Simulation summary

Q: What does DD-RSH-CAM give for selenium incorporated on the arsenic sublattice (Se_As) in AlAs (remark: this charge state isn't settled)?
A: The d_min(Se–Al), q = +1 is 2.54 Å and the displacement of Se from the lattice site in charge state +1 is 0.01 Å.